the reaction Rh(acac)(CO)2* → Rh(CH3C(O)CHC(CH2)O)(CO)2* + H* on Rh(111) precovered with 3.8 NH per nm² (1.57 nm² cell, acac: acetylacetonate) was studied in harmonic transition-state theory on optB88-vdW//rev-vdW-DF2 (remark: the same calculation in rev-vdW-DF2 missed its lab check on clean surfaces' barriers; may be too fast, as any rise to the separated fragments isn't counted), where its base-10 logarithm of the forward reaction rate constant in s⁻¹ at 200 °C equals 8.4, its base-10 logarithm of the forward reaction rate constant in s⁻¹ at 300 °C equals 9.1, its base-10 logarithm of the forward reaction rate constant in s⁻¹ at 400 °C equals 9.6 and its log10 of the reactive sticking probability at 300 °C, assuming no blocking by the layer equals 0.0. the reaction Ta(N(CH3)2)N* + H* → TaN* + HN(CH3)2* on N-terminated ε-TaN(10-11) was studied in harmonic transition-state theory on r2SCAN+rVV10//rev-vdW-DF2 (remark: the same calculation in rev-vdW-DF2 missed its lab check on barriers; the saddle is only one stage's, and another may be higher; a lower path, on which other bonds change too, may exist; DFT didn't follow the whole path), where its log10 of the forward rate constant in site⁻¹ s⁻¹ at 200 °C and unit coverages equals -15.8, its log10 of the forward rate constant in site⁻¹ s⁻¹ at 300 °C and unit coverages equals -10.9, its log10 of the forward rate constant in site⁻¹ s⁻¹ at 400 °C and unit coverages equals -7.4 and its log10 kb (s⁻¹ per site, unit coverages) at 300 °C equals 0.6.